Task: estimate the r2SCAN result for Ba2In5Sn3 (Ibam, No. 72).
Answer: average Bader volume of Ba 30.9 Å³, average Bader volume of In 29.8 Å³ and average Bader volume of Sn 34.6 Å³

Task: estimate the r2SCAN result for Zr2Pt9Zn (P4/mmm, No. 123).
Answer: average Bader volume of Zr 11.3 Å³, average Bader volume of Pt 17.4 Å³ and average Bader volume of Zn 10.2 Å³

Q: What does r2SCAN give for Ba6PtAu2In (R3, No. 146)?
A: The average Bader volume of Ba is 38.7 Å³, the average Bader volume of Pt is 49.4 Å³, the average Bader volume of Au is 48.6 Å³ and the average Bader volume of In is 72.2 Å³.

Q: What does r2SCAN give for V3W2 (C2/m, No. 12)?
A: The average Bader volume of V is 11.1 Å³ and the average Bader volume of W is 19.1 Å³.

Task: estimate the r2SCAN+rVV10 result for Cs3Mg2PaS6 (C2/m, No. 12).
Answer: average Bader volume of Cs 33.4 Å³, average Bader volume of Mg 6.1 Å³, average Bader volume of Pa 18.7 Å³ and average Bader volume of S 31.5 Å³

Q: What does r2SCAN give for CaAl2Sb2O7 (R32, No. 155)?
A: The average Bader volume of Ca is 13.1 Å³, the average Bader volume of Al is 3.5 Å³, the average Bader volume of Sb is 21.5 Å³ and the average Bader volume of O is 17.0 Å³.

Q: What does r2SCAN give for ZnGaON (P3m1, No. 156)?
A: The average Bader volume of Zn is 10.6 Å³, the average Bader volume of Ga is 9.3 Å³, the average Bader volume of O is 13.0 Å³ and the average Bader volume of N is 13.8 Å³.

Q: What does r2SCAN give for Ca2LaNi (Cmcm)?
A: The average Bader volume of Ca is 19.8 Å³, the average Bader volume of La is 44.3 Å³ and the average Bader volume of Ni is 38.6 Å³.

Q: What does r2SCAN give for Lu2TlC (P63/mmc)?
A: The average Bader volume of Lu is 15.2 Å³, the average Bader volume of Tl is 35.3 Å³ and the average Bader volume of C is 18.2 Å³.

Task: estimate the r2SCAN result for LiEuBO3 (C2/m).
Answer: average Bader volume of Li 3.2 Å³, average Bader volume of Eu 16.9 Å³, average Bader volume of B 1.6 Å³ and average Bader volume of O 14.5 Å³

Q: What does r2SCAN give for Y6CN2S3 (C2/m, No. 12)?
A: The average Bader volume of Y is 14.2 Å³, the average Bader volume of C is 20.3 Å³, the average Bader volume of N is 17.6 Å³ and the average Bader volume of S is 25.5 Å³.

Q: What does r2SCAN give for ScPd4Au5 (P-1, No. 2)?
A: The average Bader volume of Sc is 9.9 Å³, the average Bader volume of Pd is 16.2 Å³ and the average Bader volume of Au is 18.1 Å³.

Task: estimate the r2SCAN result for LuAuAl (P-62m, No. 189).
Answer: average Bader volume of Lu 14.9 Å³, average Bader volume of Au 32.8 Å³ and average Bader volume of Al 11.7 Å³

Q: What does r2SCAN give for V10Si6N (P-31m)?
A: The average Bader volume of V is 10.0 Å³, the average Bader volume of Si is 16.4 Å³ and the average Bader volume of N is 9.8 Å³.

Task: estimate the r2SCAN result for BiPtInO6 (P42nm, No. 102).
Answer: average Bader volume of Bi 13.3 Å³, average Bader volume of Pt 12.5 Å³, average Bader volume of In 11.4 Å³ and average Bader volume of O 12.6 Å³

Q: What does r2SCAN give for Ho3PON4 (I4/mcm, No. 140)?
A: The average Bader volume of Ho is 12.6 Å³, the average Bader volume of P is 3.4 Å³, the average Bader volume of O is 11.3 Å³ and the average Bader volume of N is 13.0 Å³.